Relaxed structures from a DFT study of these cases:
- the reaction O(surface) + 2 HBr(g) → 2 Br(surface) + H2O(g) on a rearranged form of bare monoclinic ZrO2(001), after replacing 0.9 O per nm² by 2 Br each
- the reaction O(surface) + Br2(g) → 2 Br(surface) + 1/2 O2(g) on a rearranged form of bare monoclinic ZrO2(001), after replacing 0.9 O per nm² by 2 Br each
- the reaction O(surface) + 2 HBr(g) → 2 Br(surface) + H2O(g) on a rearranged form of bare monoclinic ZrO2(001), after replacing 2.8 O per nm² by 2 Br each
- the reaction O(surface) + Br2(g) → 2 Br(surface) + 1/2 O2(g) on a rearranged form of bare monoclinic ZrO2(001), after replacing 2.8 O per nm² by 2 Br each
- the removal of one surface atom as ZrBr4(g) on a rearranged form of bare monoclinic ZrO2(001), after replacing 2.8 O per nm² by 2 Br each
- the reaction O(surface) + 2 HBr(g) → 2 Br(surface) + H2O(g) on a rearranged form of bare monoclinic ZrO2(001), after replacing 5.6 O per nm² by 2 Br each
- the reaction O(surface) + Br2(g) → 2 Br(surface) + 1/2 O2(g) on a rearranged form of bare monoclinic ZrO2(001), after replacing 5.6 O per nm² by 2 Br each
- the removal of one surface atom as ZrBr4(g) on a rearranged form of bare monoclinic ZrO2(001), after replacing 5.6 O per nm² by 2 Br each

They can include metastable forms and reference structures, such as a clean host or a free molecule. Learned potentials proposed many of the starting structures, and made any amorphous part.

The surface at one coverage (Br2O63Zr32), relaxed in r2SCAN+rVV10 with the first 24 atoms held:
97
Lattice="10.2553 0 0 0 10.4642 0 0 0 29" pbc="T T F"
O 4.068 3.734 2
O 9.196 3.734 2
O 4.068 8.966 2
O 9.196 8.966 2
O 1.314 1.067 2.239
O 6.441 1.067 2.239
O 1.314 6.299 2.239
O 6.441 6.299 2.239
Zr 2.827 5.001 2.896
Zr 7.954 5.001 2.896
Zr 2.827 10.233 2.896
Zr 7.954 10.233 2.896
Zr 0.121 2.426 3.085
Zr 5.249 2.426 3.085
Zr 0.121 7.658 3.085
Zr 5.249 7.658 3.085
O 1.55 3.726 3.686
O 6.678 3.726 3.686
O 1.55 8.959 3.686
O 6.678 8.959 3.686
O 3.697 1.302 3.989
O 8.825 1.302 3.989
O 3.697 6.534 3.989
O 8.825 6.534 3.989
O 3.956 3.988 4.611
O 9.087 3.99 4.574
O 3.958 9.222 4.602
O 9.078 9.214 4.607
O 0.937 1.57 4.951
O 6.065 1.566 4.954
O 0.932 6.809 4.976
O 6.06 6.802 4.984
Zr 2.504 2.815 5.501
Zr 7.638 2.816 5.477
Zr 2.5 8.059 5.495
Zr 7.619 8.068 5.514
Zr 4.81 0.236 5.804
Zr 9.953 0.222 5.8
Zr 4.813 5.453 5.831
Zr 9.939 5.452 5.806
O 1.237 4.169 6.338
O 6.334 4.126 6.378
O 1.23 9.386 6.351
O 6.345 9.402 6.364
O 3.273 1.292 6.698
O 8.41 1.297 6.703
O 3.261 6.547 6.744
O 8.375 6.532 6.761
O 8.774 3.879 7.112
O 3.646 3.894 7.226
O 3.604 9.107 7.216
O 8.718 9.093 7.23
O 0.577 1.063 7.596
O 5.704 1.11 7.634
O 0.486 6.249 7.677
O 5.633 6.277 7.687
Zr 7.258 4.978 8.126
Zr 2.087 10.238 8.134
Zr 7.225 10.242 8.147
Zr 2.093 4.984 8.155
Zr 9.614 2.477 8.424
Zr 4.558 2.51 8.507
Zr 4.356 7.628 8.492
Zr 9.473 7.585 8.533
O 0.957 3.6 9.021
O 0.681 8.999 9.022
O 5.797 9.036 9.058
O 6.031 3.755 9.152
O 3.028 1.324 9.307
O 8.147 1.294 9.318
O 2.793 6.54 9.382
O 7.865 6.505 9.436
O 8.549 3.929 9.685
O 3.271 3.989 9.927
O 3.112 9.19 9.887
O 8.239 9.178 9.888
O 0.338 1.501 10.264
O 5.419 1.616 10.371
O 0.028 6.791 10.356
O 5.187 6.788 10.408
Zr 1.989 2.524 10.756
Zr 7.176 2.678 10.827
Zr 1.478 8.101 10.847
Zr 6.672 8.119 10.88
Zr 4.228 0.128 10.962
Zr 9.32 0.132 10.968
Zr 8.722 5.538 11.191
Zr 3.739 5.667 11.154
O 0.397 9.401 11.834
O 5.553 9.416 11.848
O 2.868 1.179 11.912
O 8.094 1.269 11.944
O 7.461 4.232 11.975
O 2.64 6.975 12.029
O 7.857 7.076 12.049
Br 0.648 4.236 12.429
Br 4.402 3.97 12.98

The surface at one coverage (Br6O61Zr32), relaxed in r2SCAN+rVV10 with the first 24 atoms held:
99
Lattice="10.2553 0 0 0 10.4642 0 0 0 29" pbc="T T F"
O 4.068 3.734 2
O 9.196 3.734 2
O 4.068 8.966 2
O 9.196 8.966 2
O 1.314 1.067 2.239
O 6.441 1.067 2.239
O 1.314 6.299 2.239
O 6.441 6.299 2.239
Zr 2.827 5.001 2.896
Zr 7.954 5.001 2.896
Zr 2.827 10.233 2.896
Zr 7.954 10.233 2.896
Zr 0.121 2.426 3.085
Zr 5.249 2.426 3.085
Zr 0.121 7.658 3.085
Zr 5.249 7.658 3.085
O 1.55 3.726 3.686
O 6.678 3.726 3.686
O 1.55 8.959 3.686
O 6.678 8.959 3.686
O 3.697 1.302 3.989
O 8.825 1.302 3.989
O 3.697 6.534 3.989
O 8.825 6.534 3.989
O 3.963 3.998 4.603
O 9.099 3.995 4.582
O 3.963 9.223 4.562
O 9.094 9.215 4.586
O 0.929 1.579 4.984
O 6.036 1.607 5.001
O 0.917 6.821 4.994
O 6.037 6.833 5.003
Zr 2.518 2.826 5.496
Zr 7.639 2.829 5.474
Zr 2.514 8.059 5.479
Zr 7.641 8.058 5.488
Zr 4.803 0.202 5.801
Zr 9.95 0.208 5.817
Zr 9.948 5.446 5.82
Zr 4.818 5.454 5.845
O 1.277 4.217 6.293
O 6.418 4.234 6.286
O 1.235 9.373 6.347
O 6.401 9.446 6.284
O 3.246 1.273 6.737
O 8.361 1.292 6.727
O 3.221 6.53 6.79
O 8.379 6.531 6.775
O 3.661 9.097 7.107
O 3.66 3.824 7.207
O 8.784 3.869 7.157
O 8.748 9.086 7.179
O 5.581 0.943 7.722
O 0.47 0.994 7.657
O 0.492 6.229 7.734
O 5.596 6.201 7.726
Zr 2.135 4.959 8.142
Zr 7.24 5.018 8.101
Zr 2.159 10.249 8.112
Zr 7.217 10.228 8.096
Zr 9.52 2.394 8.434
Zr 4.233 7.63 8.526
Zr 9.535 7.653 8.505
Zr 4.377 2.334 8.558
O 0.942 3.501 8.879
O 6.086 3.529 8.88
O 5.936 8.816 8.914
O 0.638 9.116 9.038
O 2.712 1.382 9.326
O 7.973 1.318 9.355
O 2.867 6.35 9.492
O 8.02 6.515 9.486
O 3.064 9.044 9.624
O 3.327 3.861 9.827
O 8.474 3.992 9.788
O 8.261 9.225 9.815
O 5.152 6.827 10.367
O 0.168 6.98 10.387
O 0.023 1.668 10.464
O 5.191 1.716 10.571
Zr 6.754 7.943 10.599
Zr 1.766 2.695 10.711
Zr 6.859 2.944 10.757
Zr 1.476 8.473 10.829
Zr 8.976 0.264 11.033
Zr 9.435 5.326 11.045
Zr 4.024 5.309 11.081
O 0.841 4.421 11.277
O 5.756 4.439 11.416
O 0.072 9.515 11.757
O 7.355 1.138 11.924
O 5.898 9.179 11.88
Zr 5.398 0.511 12.23
Br 2.646 0.284 12.335
Br 2.804 7.075 12.793
Br 8.206 7.119 12.755
Br 3.179 3.514 12.994
Br 8.493 3.688 12.976
Br 5.524 0.994 14.707

The surface at one coverage (Br12O58Zr32), relaxed in r2SCAN+rVV10 with the first 24 atoms held:
102
Lattice="10.2553 0 0 0 10.4642 0 0 0 29" pbc="T T F"
O 4.068 3.734 2
O 9.196 3.734 2
O 4.068 8.966 2
O 9.196 8.966 2
O 1.314 1.067 2.239
O 6.441 1.067 2.239
O 1.314 6.299 2.239
O 6.441 6.299 2.239
Zr 2.827 5.001 2.896
Zr 7.954 5.001 2.896
Zr 2.827 10.233 2.896
Zr 7.954 10.233 2.896
Zr 0.121 2.426 3.085
Zr 5.249 2.426 3.085
Zr 0.121 7.658 3.085
Zr 5.249 7.658 3.085
O 1.55 3.726 3.686
O 6.678 3.726 3.686
O 1.55 8.959 3.686
O 6.678 8.959 3.686
O 3.697 1.302 3.989
O 8.825 1.302 3.989
O 3.697 6.534 3.989
O 8.825 6.534 3.989
O 3.978 3.993 4.563
O 9.081 3.99 4.611
O 3.956 9.221 4.609
O 9.095 9.209 4.563
O 0.935 1.573 4.975
O 6.061 1.568 4.976
O 0.926 6.809 4.97
O 6.058 6.799 4.991
Zr 2.513 2.83 5.466
Zr 7.621 2.834 5.5
Zr 2.511 8.043 5.498
Zr 7.66 8.021 5.477
Zr 4.823 0.221 5.837
Zr 9.968 0.184 5.791
Zr 4.824 5.426 5.809
Zr 9.949 5.459 5.837
O 1.256 4.179 6.319
O 6.37 4.184 6.368
O 6.339 9.325 6.386
O 1.256 9.381 6.362
O 3.246 1.296 6.737
O 8.377 1.267 6.717
O 3.304 6.52 6.704
O 8.363 6.499 6.757
O 3.66 3.874 7.103
O 8.778 9.039 7.098
O 8.722 3.855 7.215
O 3.646 9.101 7.221
O 0.53 6.285 7.647
O 0.46 0.955 7.658
O 5.626 1.021 7.662
O 5.656 6.265 7.814
Zr 2.172 5.03 8.097
Zr 7.29 10.213 8.052
Zr 7.228 4.96 8.212
Zr 2.102 10.216 8.193
Zr 9.518 2.378 8.441
Zr 4.254 2.389 8.466
Zr 9.529 7.625 8.525
Zr 4.478 7.734 8.507
O 0.726 3.729 8.906
O 5.942 3.539 9.044
O 0.95 8.822 9.113
O 2.815 6.692 9.217
O 5.918 9.151 9.186
O 2.608 1.407 9.296
O 7.922 1.36 9.329
O 8.141 6.388 9.414
O 3.142 3.916 9.639
O 8.61 9.325 9.587
O 3.344 9.323 9.883
O 8.307 3.882 9.972
O 4.973 1.512 10.342
O 0.01 1.556 10.306
O 0.219 6.772 10.4
Zr 1.687 2.836 10.513
Zr 6.742 2.53 10.642
Zr 1.988 7.825 10.659
Zr 5.158 10.048 10.927
Zr 8.971 0.139 10.996
Zr 9.104 5.484 11.092
Br 4.847 7.168 11.242
O 7.017 0.517 11.47
O 0.422 4.198 11.527
Br 7.975 7.906 12.319
Br 0.861 9.682 12.373
Br 6.256 4.274 12.506
Br 2.664 2.579 12.986
Br 2.05 6.409 13.099
O 9.145 5.341 13.239
Br 4.37 9.999 13.324
Br 9.091 1.993 13.369
Zr 0.473 4.153 13.582
Zr 7.895 6.282 14.632
Br 5.523 6.96 14.989
Br 1.383 4.246 15.927
Br 9.346 7.846 15.872
Br 7.909 4.251 16.088

The surface at one coverage (Br12O58Zr32), relaxed in r2SCAN+rVV10 with the first 24 atoms held:
102
Lattice="10.2553 0 0 0 10.4642 0 0 0 29" pbc="T T F"
O 4.068 3.734 2
O 9.196 3.734 2
O 4.068 8.966 2
O 9.196 8.966 2
O 1.314 1.067 2.239
O 6.441 1.067 2.239
O 1.314 6.299 2.239
O 6.441 6.299 2.239
Zr 2.827 5.001 2.896
Zr 7.954 5.001 2.896
Zr 2.827 10.233 2.896
Zr 7.954 10.233 2.896
Zr 0.121 2.426 3.085
Zr 5.249 2.426 3.085
Zr 0.121 7.658 3.085
Zr 5.249 7.658 3.085
O 1.55 3.726 3.686
O 6.678 3.726 3.686
O 1.55 8.959 3.686
O 6.678 8.959 3.686
O 3.697 1.302 3.989
O 8.825 1.302 3.989
O 3.697 6.534 3.989
O 8.825 6.534 3.989
O 3.943 3.97 4.588
O 9.088 3.993 4.571
O 3.971 9.224 4.585
O 9.104 9.217 4.574
O 6.071 1.565 4.949
O 6.071 6.782 4.944
O 0.94 1.555 4.992
O 0.954 6.775 4.955
Zr 2.506 2.812 5.522
Zr 7.636 2.811 5.459
Zr 7.64 8.05 5.477
Zr 2.515 8.06 5.478
Zr 4.848 0.223 5.836
Zr 9.965 0.179 5.816
Zr 4.796 5.434 5.787
Zr 9.951 5.455 5.824
O 6.442 9.451 6.297
O 6.297 4.071 6.394
O 1.24 9.378 6.369
O 1.131 4.036 6.467
O 8.45 1.311 6.722
O 3.27 6.538 6.74
O 8.369 6.51 6.743
O 3.269 1.296 6.767
O 8.725 3.884 7.089
O 3.653 9.111 7.127
O 8.841 9.106 7.138
O 3.574 3.86 7.191
O 5.686 6.275 7.516
O 0.559 6.303 7.615
O 5.707 1.078 7.664
O 0.57 1.061 7.786
Zr 7.199 5.034 8.058
Zr 7.332 10.225 8.139
Zr 1.998 4.896 8.23
Zr 2.155 10.205 8.158
Zr 9.507 2.479 8.383
Zr 4.388 7.597 8.383
Zr 9.591 7.689 8.544
Zr 4.342 2.343 8.562
O 5.967 8.868 8.827
O 0.911 8.91 9.165
O 8.081 1.366 9.35
O 0.419 3.992 9.28
O 3.098 0.999 9.422
O 5.721 3.905 9.353
O 8.198 6.37 9.41
O 8.178 3.863 9.528
O 2.95 6.382 9.456
O 3.115 3.798 9.702
O 3.398 8.93 9.723
O 8.342 9.036 9.662
O 5.47 6.61 10.032
O 0.318 6.683 10.312
O 5.368 1.499 10.351
Zr 4.334 5.071 10.59
Zr 6.874 8.01 10.573
Zr 7.043 2.588 10.71
Zr 9.421 5.053 10.707
Zr 1.853 7.972 10.79
Zr 4.208 10.397 11.046
Br 0.717 1.491 11.526
O 5.664 9.197 11.504
O 8.541 3.488 11.92
O 2.505 9.613 11.962
Br 7.687 6.437 12.543
Br 7.605 0.789 12.625
Br 5.373 3.798 12.626
Br 3.471 6.67 12.595
Br 0.032 8.489 12.761
Br 0.659 4.884 12.932
Zr 9.448 2.626 13.529
Br 4.322 0.74 13.641
Zr 1.745 10.36 13.721
Br 1.716 2.442 14.781
Br 9.619 0.308 15.082
Br 8.149 3.761 15.325
Br 2.432 8.811 15.55
